We ran rev-vdW-DF2 on the (110) surface of IrCuAl2 (Cmme) (10.8 Å film) and found that its D(E) averaged from about 0.2 eV below to about 0.2 eV above E<sub>F</sub> is 0.312 states/eV per atom.

When the (100) surface of CuNbO3 (C2/m) (7.6 Å film) is calculated with MACE-MPA-0 (machine-learned potential), the E<sub>surf</sub> is 0.48 J/m2.